First-principles data

[ωB97M-V//r²SCAN+rVV10] HO₂ on hydroxylated α-cristobalite SiO₂(101) with 4.9 Q3 silanols per nm², coverage 0.61 per nm², intact (remark: the same calculation in r2SCAN+rVV10 missed its lab check): adsorption energy (negative if bound) = -0.67 eV
[rev-vdW-DF2//r²SCAN+rVV10] PhSH adsorbed on Si(100)-(2×1), with one H on each dimer atom, coverage 0.85 per nm², intact (remark: not checked against measurements): adsorption energy (negative if bound) = -0.40 eV